Simulation summary

* monoclinic K2TeBr4I2 (001) surface in C2/m, monoclinic, film thickness 19.3 Å: DFT-HSE06 ionization energy 6.40 eV